With GGA-PBEsol, we obtain for a monolayer of NbOI2-structured NbOClI with its Cl above and its I below (relaxed from a polar start) (remark: not checked against measurements) a metal-ion effective charge averaged over its polar off-centering of 10.3 e.